* Mg2In3 [R-3m], (0001) surface, 12.2 Å film: EV93 vacuum work function 3.5 eV